1. surface reaction Ir(acac)(CO)₂(ads) → Ir(CO)₂(ads) + acac(ads) on Ir(100), acac: acetylacetonate: r²SCAN+rVV10//rev-vdW-DF2 (remark: the same calculation in rev-vdW-DF2 missed its lab check; it probably has a faster way to split; only an estimate, as no saddle converged) barrier height from the adsorbed reactant to the transition state 0.59 eV, transition-state energy relative to the gas-phase reactant -3.51 eV
2. substitutional F at the O site in a-InGaZnO with In:Ga:Zn = 1:1:4, parent site O, CN = 3: Ga 1.82 Å, Zn 1.90 Å, Zn 1.94 Å, Fermi level: CBM, references: ½F₂, ½O₂: r2SCAN (remark: a learned potential made the glass; not checked against measurements; one site in one model) formation energy in charge state +1 -0.85 eV
3. hafnon (HfSiO₄), titanium on the hafnium site adjacent to boron on the silicon site (TiHf–BSi), charge 0, spin 1/2, about Cs symmetry, nucleus: Hf with 8 O at 2.09 to 2.31 Å, 2.31 Å from the atom with the most spin: HSE06 (remark: hardly checked against measurements for such a metal; a lower, rearranged state exists; the isotropic part lacks core polarization) Hf-177 isotropic HFCC -14.1 MHz, ¹⁷⁷Hf anisotropic hyperfine parameter b (A∥ = a + 2b) -0.57 MHz
4. F on Mo₃Si(110), Si-terminated and precovered with 17.7 F adatoms/nm², A = 1.35 nm²: rev-vdW-DF2 (remark: the surface itself rearranges; the layer rearranges into a higher form than its reference, and a lower one may exist) q_ads (Bader) -0.81 e, change in work function due to adsorption 0.13 eV, wavenumber of the stiffest harmonic adsorbate mode 511 cm-1